Simulation summary

With r²SCAN, we obtain for FrCaH3 [Pm-3m] a vibrational contribution to the free energy at 50 K of 87 meV/atom, a vibrational contribution to the free energy at 100 K of 84 meV/atom, a vibrational contribution to the free energy at 200 K of 70 meV/atom, a vibrational contribution to the free energy at 298 K of 51 meV/atom, a vibrational contribution to the free energy at 600 K of -40 meV/atom and a vibrational contribution to the free energy at 1000 K of -212 meV/atom.
Calculations on Sc2GeTe4 [C2/m, no. 12] with r2SCAN+rVV10 yield a vibrational contribution to the free energy at 50 K of 21 meV/atom, a vibrational contribution to the free energy at 100 K of 15 meV/atom, a vibrational contribution to the free energy at 200 K of -12 meV/atom, a vibrational contribution to the free energy at 298 K of -50 meV/atom, a vibrational contribution to the free energy at 600 K of -212 meV/atom and a vibrational contribution to the free energy at 1000 K of -486 meV/atom.
With r²SCAN, we obtain for Sb2O5 [C2/c] a vibrational contribution to the free energy at 50 K of 75 meV/atom, a vibrational contribution to the free energy at 100 K of 74 meV/atom, a vibrational contribution to the free energy at 200 K of 67 meV/atom, a vibrational contribution to the free energy at 298 K of 53 meV/atom, a vibrational contribution to the free energy at 600 K of -24 meV/atom and a vibrational contribution to the free energy at 1000 K of -180 meV/atom.
With r2SCAN+rVV10, we obtain for HgZnSe2 [Pmn21] a vibrational contribution to the free energy at 50 K of 21 meV/atom, a vibrational contribution to the free energy at 100 K of 13 meV/atom, a vibrational contribution to the free energy at 200 K of -16 meV/atom, a vibrational contribution to the free energy at 298 K of -56 meV/atom, a vibrational contribution to the free energy at 600 K of -223 meV/atom and a vibrational contribution to the free energy at 1000 K of -505 meV/atom.
Calculations on AgScHfS4 [Imma, no. 74] with r²SCAN yield a vibrational contribution to the free energy at 50 K of 37 meV/atom, a vibrational contribution to the free energy at 100 K of 33 meV/atom, a vibrational contribution to the free energy at 200 K of 15 meV/atom, a vibrational contribution to the free energy at 298 K of -12 meV/atom, a vibrational contribution to the free energy at 600 K of -139 meV/atom and a vibrational contribution to the free energy at 1000 K of -365 meV/atom.
Calculations on CuIn5S8 [F-43m, no. 216] with r²SCAN yield a vibrational contribution to the free energy at 50 K of 35 meV/atom, a vibrational contribution to the free energy at 100 K of 31 meV/atom, a vibrational contribution to the free energy at 200 K of 13 meV/atom, a vibrational contribution to the free energy at 298 K of -16 meV/atom, a vibrational contribution to the free energy at 600 K of -145 meV/atom and a vibrational contribution to the free energy at 1000 K of -376 meV/atom.
With r2SCAN+rVV10, we obtain for Ag2Bi2Al2S3Cl8 [P-62c, no. 190] a vibrational contribution to the free energy at 50 K of 32 meV/atom, a vibrational contribution to the free energy at 100 K of 26 meV/atom, a vibrational contribution to the free energy at 200 K of 2 meV/atom, a vibrational contribution to the free energy at 298 K of -33 meV/atom, a vibrational contribution to the free energy at 600 K of -181 meV/atom and a vibrational contribution to the free energy at 1000 K of -435 meV/atom.
Calculations on La2InO2 [I4/mmm, no. 139] with r²SCAN yield a vibrational contribution to the free energy at 50 K of 37 meV/atom, a vibrational contribution to the free energy at 100 K of 32 meV/atom, a vibrational contribution to the free energy at 200 K of 12 meV/atom, a vibrational contribution to the free energy at 298 K of -19 meV/atom, a vibrational contribution to the free energy at 600 K of -153 meV/atom and a vibrational contribution to the free energy at 1000 K of -390 meV/atom.
With r2SCAN+U, we obtain for SrMn7O12 [Im-3] a vibrational contribution to the free energy at 50 K of 63 meV/atom, a vibrational contribution to the free energy at 100 K of 62 meV/atom, a vibrational contribution to the free energy at 200 K of 54 meV/atom, a vibrational contribution to the free energy at 298 K of 39 meV/atom, a vibrational contribution to the free energy at 600 K of -45 meV/atom and a vibrational contribution to the free energy at 1000 K of -212 meV/atom.
With r2SCAN+rVV10, we obtain for VF5 [Pnma, no. 62] a vibrational contribution to the free energy at 50 K of 63 meV/atom, a vibrational contribution to the free energy at 100 K of 59 meV/atom, a vibrational contribution to the free energy at 200 K of 46 meV/atom, a vibrational contribution to the free energy at 298 K of 25 meV/atom, a vibrational contribution to the free energy at 600 K of -77 meV/atom and a vibrational contribution to the free energy at 1000 K of -268 meV/atom.
With r2SCAN+U, we obtain for K2VBr2F4 [Fmmm, no. 69] a vibrational contribution to the free energy at 50 K of 37 meV/atom, a vibrational contribution to the free energy at 100 K of 32 meV/atom, a vibrational contribution to the free energy at 200 K of 11 meV/atom, a vibrational contribution to the free energy at 298 K of -20 meV/atom, a vibrational contribution to the free energy at 600 K of -157 meV/atom and a vibrational contribution to the free energy at 1000 K of -396 meV/atom.
With r²SCAN, we obtain for HoSeF [Pnma, no. 62] a vibrational contribution to the free energy at 50 K of 33 meV/atom, a vibrational contribution to the free energy at 100 K of 29 meV/atom, a vibrational contribution to the free energy at 200 K of 9 meV/atom, a vibrational contribution to the free energy at 298 K of -21 meV/atom, a vibrational contribution to the free energy at 600 K of -156 meV/atom and a vibrational contribution to the free energy at 1000 K of -393 meV/atom.
Calculations on Mn2ZrGe4O12 [P4/nbm, no. 125] with r2SCAN+U yield a vibrational contribution to the free energy at 50 K of 73 meV/atom, a vibrational contribution to the free energy at 100 K of 72 meV/atom, a vibrational contribution to the free energy at 200 K of 64 meV/atom, a vibrational contribution to the free energy at 298 K of 49 meV/atom, a vibrational contribution to the free energy at 600 K of -33 meV/atom and a vibrational contribution to the free energy at 1000 K of -195 meV/atom.
Calculations on Mg2In2Te5 [P-3m1] with r2SCAN+rVV10 yield a vibrational contribution to the free energy at 50 K of 20 meV/atom, a vibrational contribution to the free energy at 100 K of 13 meV/atom, a vibrational contribution to the free energy at 200 K of -16 meV/atom, a vibrational contribution to the free energy at 298 K of -56 meV/atom, a vibrational contribution to the free energy at 600 K of -223 meV/atom and a vibrational contribution to the free energy at 1000 K of -504 meV/atom.
Calculations on Al2SbO6 [P4_2/mnm, no. 136] with r²SCAN yield a vibrational contribution to the free energy at 50 K of 79 meV/atom, a vibrational contribution to the free energy at 100 K of 78 meV/atom, a vibrational contribution to the free energy at 200 K of 73 meV/atom, a vibrational contribution to the free energy at 298 K of 62 meV/atom, a vibrational contribution to the free energy at 600 K of -7 meV/atom and a vibrational contribution to the free energy at 1000 K of -152 meV/atom.
Calculations on Li3Ni2SbO6 [C2/m, no. 12] with r2SCAN+U yield a vibrational contribution to the free energy at 50 K of 67 meV/atom, a vibrational contribution to the free energy at 100 K of 66 meV/atom, a vibrational contribution to the free energy at 200 K of 59 meV/atom, a vibrational contribution to the free energy at 298 K of 45 meV/atom, a vibrational contribution to the free energy at 600 K of -35 meV/atom and a vibrational contribution to the free energy at 1000 K of -196 meV/atom.